DFT results

compound, space group, case, functional, result
NaNbS2, P6_3/mmc, -1% uniaxial strain along [0001], optB88-vdW, hole effective mass m_h* harmonically averaged over directions 0.640 mₑ
ZrIr3, Pm-3m, on the lattice of TiIr3, PBEsol, "elastic modulus C44 291.8 GPa; Poisson's ratio from the Hill-averaged bulk and shear moduli 0.284; aggregate compressional wave velocity V_P 6.024 km s⁻¹; speed of sound (shear waves, polycrystal) 3.308 km s⁻¹; θ_D from elastic constants 454.5 K"
delta-Al3Ni2, -, +2% uniaxial strain along [0001], EAM (force field), "strain energy 1.617 meV per atom; uniaxial stress (+ tensile, − compressive) 1.617 GPa"
Al3AsSb2, P3m1, +3% uniaxial strain along [0001], PET-OMAD-S (machine-learned potential), "mean κ_lat (T = 300 K) 26.71 W m⁻¹ K⁻¹; lattice thermal conductivity κ_⊥ (normal to c) at 300 K 28.41 W m⁻¹ K⁻¹; lattice contribution to the c-axis thermal conductivity at 300 K 23.32 W m⁻¹ K⁻¹; mean phonon thermal conductivity κ_ph at 300 K, excluding phonon-isotope scattering 27.13 W m⁻¹ K⁻¹"